{"formula": "tetragonal Fe", "sg": "I4/mmm", "case": "-1.2% (110) biaxial strain", "xc": "PET-OMat-S (machine-learned potential)", "remark": "doubtful", "highest Γ-point phonon frequency of the simulation cell [cm^-1]": 281.5, "strain energy [meV per atom]": 1.770, "average in-plane normal stress (+ tensile, − compressive) [GPa]": -2.568}